DFT results

When Cu$_{6}$MoO$_{8}$ (Pm$\bar{3}$, no. 200) is calculated with r2SCAN+U, the K/μ is 3.91, the speed of longitudinal sound waves is 5.99 km/s, the shear wave velocity is 2.61 km/s, the mean sound velocity v$_{m}$ is 2.95 km/s, the Debye temperature (Θ$_{D}$) is 399 K and the amorphous limit of the lattice thermal conductivity is 1.3 W m-1 K-1.

When Pd$_{4}$AuSn (C2/m, no. 12) is calculated with r2SCAN (remark: metallic, and in good metals electrons carry most of the heat), the K/μ is 3.99, the speed of longitudinal sound waves is 4.16 km/s, the shear wave velocity is 1.80 km/s, the mean sound velocity v$_{m}$ is 2.04 km/s, the Debye temperature (Θ$_{D}$) is 240 K and the amorphous limit of the lattice thermal conductivity is 0.68 W m-1 K-1.

We ran r2SCAN on Y$_{5}$Sn$_{11}$ (Immm, no. 71) (remark: metallic, and in good metals electrons carry most of the heat) and found that its K/μ is 1.78, its speed of longitudinal sound waves is 3.99 km/s, its shear wave velocity is 2.26 km/s, its mean sound velocity v$_{m}$ is 2.51 km/s, its Debye temperature (Θ$_{D}$) is 252 K and its amorphous limit of the lattice thermal conductivity is 0.54 W m-1 K-1.

When Mn$_{2}$Ge$_{3}$O$_{8}$ (C2/m, no. 12) is calculated with r2SCAN+U, the K/μ is 2.90, the speed of longitudinal sound waves is 6.67 km/s, the shear wave velocity is 3.24 km/s, the mean sound velocity v$_{m}$ is 3.64 km/s, the Debye temperature (Θ$_{D}$) is 491 K and the amorphous limit of the lattice thermal conductivity is 1.5 W m-1 K-1.

We ran r2SCAN on Ti$_{6}$CuP$_{2}$ (P$\bar{6}$2m, no. 189) (remark: metallic, and in good metals electrons carry most of the heat) and found that its K/μ is 1.65, its speed of longitudinal sound waves is 7.42 km/s, its shear wave velocity is 4.30 km/s, its mean sound velocity v$_{m}$ is 4.77 km/s, its Debye temperature (Θ$_{D}$) is 576 K and its amorphous limit of the lattice thermal conductivity is 1.5 W m-1 K-1.

When PaSb$_{2}$ (P4/nmm, no. 129) is calculated with r2SCAN+rVV10 (remark: metallic, and in good metals electrons carry most of the heat), the K/μ is 1.81, the speed of longitudinal sound waves is 3.86 km/s, the shear wave velocity is 2.18 km/s, the mean sound velocity v$_{m}$ is 2.42 km/s, the Debye temperature (Θ$_{D}$) is 240 K and the amorphous limit of the lattice thermal conductivity is 0.51 W m-1 K-1.

When La$_{3}$Ga$_{2}$Al (P4/mmm, no. 123) is calculated with r2SCAN (remark: metallic, and in good metals electrons carry most of the heat), the K/μ is 1.76, the speed of longitudinal sound waves is 4.02 km/s, the shear wave velocity is 2.29 km/s, the mean sound velocity v$_{m}$ is 2.54 km/s, the Debye temperature (Θ$_{D}$) is 252 K and the amorphous limit of the lattice thermal conductivity is 0.53 W m-1 K-1.

We ran r2SCAN on Ti$_{2}$PtZn$_{2}$ (I4/mmm, no. 139) (remark: metallic, and in good metals electrons carry most of the heat) and found that its K/μ is 1.72, its speed of longitudinal sound waves is 5.14 km/s, its shear wave velocity is 2.94 km/s, its mean sound velocity v$_{m}$ is 3.27 km/s, its Debye temperature (Θ$_{D}$) is 394 K and its amorphous limit of the lattice thermal conductivity is 1.0 W m-1 K-1.

When Sr$_{2}$Cu$_{2}$O$_{5}$ (Pbam, no. 55) is calculated with r2SCAN, the K/μ is 1.91, the speed of longitudinal sound waves is 6.08 km/s, the shear wave velocity is 3.38 km/s, the mean sound velocity v$_{m}$ is 3.76 km/s, the Debye temperature (Θ$_{D}$) is 486 K and the amorphous limit of the lattice thermal conductivity is 1.3 W m-1 K-1.

We ran r2SCAN on Ca$_{2}$MnN$_{2}$ (C2/m, no. 12) and found that its K/μ is 1.71, its speed of longitudinal sound waves is 6.60 km/s, its shear wave velocity is 3.78 km/s, its mean sound velocity v$_{m}$ is 4.20 km/s, its Debye temperature (Θ$_{D}$) is 501 K and its amorphous limit of the lattice thermal conductivity is 1.3 W m-1 K-1.

When Ca$_{2}$MgN$_{2}$ (P2$_{1}$/c, no. 14) is calculated with r2SCAN, the K/μ is 1.51, the speed of longitudinal sound waves is 6.52 km/s, the shear wave velocity is 3.87 km/s, the mean sound velocity v$_{m}$ is 4.29 km/s, the Debye temperature (Θ$_{D}$) is 510 K and the amorphous limit of the lattice thermal conductivity is 1.3 W m-1 K-1.

When La$_{3}$Ru$_{2}$Sn$_{7}$ (Cmmm, no. 65) is calculated with r2SCAN (remark: metallic, and in good metals electrons carry most of the heat), the K/μ is 2.35, the speed of longitudinal sound waves is 4.02 km/s, the shear wave velocity is 2.09 km/s, the mean sound velocity v$_{m}$ is 2.34 km/s, the Debye temperature (Θ$_{D}$) is 236 K and the amorphous limit of the lattice thermal conductivity is 0.52 W m-1 K-1.

When TiCoP (P2$_{1}$/m, no. 11) is calculated with r2SCAN (remark: metallic, and in good metals electrons carry most of the heat), the K/μ is 1.66, the speed of longitudinal sound waves is 7.98 km/s, the shear wave velocity is 4.61 km/s, the mean sound velocity v$_{m}$ is 5.12 km/s, the Debye temperature (Θ$_{D}$) is 666 K and the amorphous limit of the lattice thermal conductivity is 1.8 W m-1 K-1.

We ran r2SCAN on CaYGaGe (Amm2, no. 38) (remark: metallic, and in good metals electrons carry most of the heat) and found that its K/μ is 1.38, its speed of longitudinal sound waves is 5.13 km/s, its shear wave velocity is 3.11 km/s, its mean sound velocity v$_{m}$ is 3.44 km/s, its Debye temperature (Θ$_{D}$) is 355 K and its amorphous limit of the lattice thermal conductivity is 0.76 W m-1 K-1.

When GdBiO$_{4}$ (P2$_{1}$/c, no. 14) is calculated with r2SCAN, the K/μ is 2.20, the speed of longitudinal sound waves is 4.89 km/s, the shear wave velocity is 2.60 km/s, the mean sound velocity v$_{m}$ is 2.91 km/s, the Debye temperature (Θ$_{D}$) is 361 K and the amorphous limit of the lattice thermal conductivity is 0.98 W m-1 K-1.

We ran r2SCAN on Mg$_{2}$Ir$_{6}$B (Fm$\bar{3}$m, no. 225) (remark: metallic, and in good metals electrons carry most of the heat) and found that its K/μ is 2.33, its speed of longitudinal sound waves is 4.98 km/s, its shear wave velocity is 2.60 km/s, its mean sound velocity v$_{m}$ is 2.91 km/s, its Debye temperature (Θ$_{D}$) is 360 K and its amorphous limit of the lattice thermal conductivity is 0.98 W m-1 K-1.

When Y$_{3}$Al$_{5}$S$_{12}$ (Ia$\bar{3}$d, no. 230) is calculated with r2SCAN, the K/μ is 2.05, the speed of longitudinal sound waves is 6.63 km/s, the shear wave velocity is 3.60 km/s, the mean sound velocity v$_{m}$ is 4.02 km/s, the Debye temperature (Θ$_{D}$) is 437 K and the amorphous limit of the lattice thermal conductivity is 1.0 W m-1 K-1.

When BaP$_{2}$TeO$_{8}$ (C2/m, no. 12) is calculated with r2SCAN, the K/μ is 1.87, the speed of longitudinal sound waves is 4.77 km/s, the shear wave velocity is 2.66 km/s, the mean sound velocity v$_{m}$ is 2.96 km/s, the Debye temperature (Θ$_{D}$) is 358 K and the amorphous limit of the lattice thermal conductivity is 0.92 W m-1 K-1.

We ran r2SCAN on CaCoRhB2 (I-4m2) (remark: metallic, and in good metals electrons carry most of the heat) and found that its K/μ is 1.36, its speed of longitudinal sound waves is 6.03 km/s, its shear wave velocity is 3.67 km/s, its mean sound velocity v$_{m}$ is 4.06 km/s, its Debye temperature (Θ$_{D}$) is 507 K and its amorphous limit of the lattice thermal conductivity is 1.3 W m-1 K-1.

When ThP$_{7}$ (P2$_{1}$2$_{1}$2$_{1}$, no. 19) is calculated with r2SCAN (remark: metallic, and in good metals electrons carry most of the heat), the K/μ is 1.81, the speed of longitudinal sound waves is 5.51 km/s, the shear wave velocity is 3.11 km/s, the mean sound velocity v$_{m}$ is 3.46 km/s, the Debye temperature (Θ$_{D}$) is 385 K and the amorphous limit of the lattice thermal conductivity is 0.91 W m-1 K-1.

We ran r2SCAN on Zr$_{2}$Ni$_{9}$Zn (P4/mmm, no. 123) (remark: metallic, and in good metals electrons carry most of the heat) and found that its K/μ is 2.22, its speed of longitudinal sound waves is 5.85 km/s, its shear wave velocity is 3.10 km/s, its mean sound velocity v$_{m}$ is 3.47 km/s, its Debye temperature (Θ$_{D}$) is 448 K and its amorphous limit of the lattice thermal conductivity is 1.3 W m-1 K-1.

We ran r2SCAN on YMgGaS4 (Imma) and found that its K/μ is 2.15, its speed of longitudinal sound waves is 6.03 km/s, its shear wave velocity is 3.23 km/s, its mean sound velocity v$_{m}$ is 3.61 km/s, its Debye temperature (Θ$_{D}$) is 386 K and its amorphous limit of the lattice thermal conductivity is 0.90 W m-1 K-1.

When Sr$_{4}$N$_{2}$S (Cmcm, no. 63) is calculated with r2SCAN, the K/μ is 1.93, the speed of longitudinal sound waves is 4.77 km/s, the shear wave velocity is 2.64 km/s, the mean sound velocity v$_{m}$ is 2.94 km/s, the Debye temperature (Θ$_{D}$) is 307 K and the amorphous limit of the lattice thermal conductivity is 0.69 W m-1 K-1.

We ran r2SCAN on Ca$_{11}$Ga$_{7}$ (Fm$\bar{3}$m, no. 225) (remark: metallic, and in good metals electrons carry most of the heat) and found that its K/μ is 1.53, its speed of longitudinal sound waves is 4.73 km/s, its shear wave velocity is 2.80 km/s, its mean sound velocity v$_{m}$ is 3.10 km/s, its Debye temperature (Θ$_{D}$) is 302 K and its amorphous limit of the lattice thermal conductivity is 0.61 W m-1 K-1.